Computed values

At the DFT-HSE06 level, the (001) surface of Cu2CdSiTeSe3 in Cm (ending in half a plane of Cu over Te, from the bulk band edges) shows an electron affinity of 3.65 eV.
According to r2SCAN with HSE06 band edges, S-site N (N_S) in tetragonal CuMg2InS4 in I-42m, #121 (remark: further charges may be stable) has a unpaired electrons (charge 0) of 1 and a unpaired electrons (charge -1) of 0.00.
At the DFT-HSE06 level, Si-site Hf neighboring Si-site Hf (Hf_Si–Hf_Si) in quartz (silica) in P3221, #154 shows a net spin moment (charge +1) of 1 μB, a net spin moment (charge 0) of 0 μB and a net spin moment (charge -1) of 1 μB.
According to r2SCAN+rVV10 with HSE06 band edges, S-site F (F_S) in CdI2-type hafnium disulfide (at the allowed chemical potentials that minimize its formation energy) (remark: further charges may be stable) has a formation energy with Fermi level at valence band top (charge +1) of -0.66 eV and a formation energy with Fermi level at valence band top (charge 0) of 1.18 eV.